Simulation summary

* HfNb2Te6 (C2/m), isolated sheet, 1-layer slab: r2SCAN+D3(BJ) density of states within about 0.2 eV of the Fermi level 0.666 states/eV per atom
* BiMnO3 (Pnma), (100) surface, 11.2 Å film: DFT-LDA density of states within about 0.2 eV of the Fermi level 0.150 states/eV per atom, spin polarisation near the Fermi level 100 %, largest spin moment on one atom 3.567 μB